First-principles data

With r2SCAN, we obtain for Ti₂TaMoGeSi (Pm) ([001]–[010] shear strain: +1.2%) an electronic density of states near the Fermi level (within about 0.4 eV) of 0.658 states/eV per atom, an energy difference ΔE with respect to the unstrained lattice of 1.017 meV per atom and a τ of 1.707 GPa.
Calculations on SrAg₂AuGa₄ (I4/mmm) (+3.6% [001] uniaxial strain) with PBEsol yield an electronic density of states near the Fermi level (within about 0.4 eV) of 0.375 states/eV per atom and a uniaxial stress (tension positive) of 1.413 GPa.